## amorphous HfO₂ film surface carrying 6.7 fluorine atoms per nm², reaction Hf* + 4 F* + HCOOH(g) → Hf vacancy + HfF3(HCOO)(g) + HF(g) at a top Hf atom (originally bonded to 5 F and 1 O), 1.19 nm^2 surface supercell
rev-vdW-DF2//r2SCAN+rVV10 results
remark: r2SCAN+rVV10 missed its lab check on which materials etch; one patch of a glass that a learned potential made; the surface is metastable, as it has a lower form
overall reaction energy per removed atom: 3.66 eV

## MnCl₂(10-14), reaction Mn* + 2 Cl* + 2 Hhfac(g) → Mn vacancy + Mn(hfac)2(g) + 2 HCl(g) at a top Mn atom (originally bonded to 5 Cl), 1.58 nm^2 surface supercell
RPBE//r2SCAN+rVV10 results
remark: r2SCAN+rVV10 missed its lab check on which materials etch
overall reaction energy per removed atom: 1.03 eV

## ZrF₄(100) in the β phase, reaction Zr* + 4 F* + 4 H2(g) → Zr vacancy + ZrH4(g) + 4 HF(g) at a top Zr atom (originally bonded to 6 F), 1.54 nm^2 surface supercell
rev-vdW-DF2//r2SCAN+rVV10 results
remark: r2SCAN+rVV10 missed its lab check on which materials etch
overall reaction energy per removed atom: 12.12 eV

## bulk solid phase of HfF₄ (C2/c), etch reaction HfF4(s) + iPrOH(g) → HfF3(OiPr)(g) + HF(g)
rev-vdW-DF2//r2SCAN+rVV10 results
remark: only r2SCAN+rVV10 has a lab check's verdict
overall reaction energy per removed atom: 2.29 eV

## ZrF₄(-111) in the β phase, reaction Zr* + 4 F* + Si(CH3)3(OCH3)(g) → Zr vacancy + ZrF3(OCH3)(g) + SiF(CH3)3(g) at a top Zr atom (originally bonded to 6 F), 1.80 nm^2 surface supercell
HSE06-D3(BJ)//r2SCAN+rVV10 results
remark: r2SCAN+rVV10 missed its lab check on which materials etch
overall reaction energy per removed atom: 2.23 eV

## amorphous GaF3, reaction Ga* + 3 F* + 3 Hhfac(g) → Ga vacancy + Ga(hfac)3(g) + 3 HF(g) at a top Ga atom (originally bonded to 5 F), 1.39 nm² cell
r2SCAN+rVV10 results
remark: this method missed its lab check on which materials etch; one site of one small amorphous model
overall reaction energy per removed atom: 1.50 eV

## bulk CuI (F-43m), etch reaction CuI(s) + pyridine(g) → CuI(py)(g) (py = pyridine)
ωB97M-V//r2SCAN+rVV10 results
remark: only r2SCAN+rVV10 has a lab check's verdict
overall reaction energy per removed atom: 0.67 eV

## bulk solid phase of MgCl₂ (R-3m), etch reaction MgCl2(s) + N2H4(g) → MgCl2(N2H4)(g)
HSE06-D3(BJ)//r2SCAN+rVV10 results
remark: only r2SCAN+rVV10 has a lab check's verdict
overall reaction energy per removed atom: 1.43 eV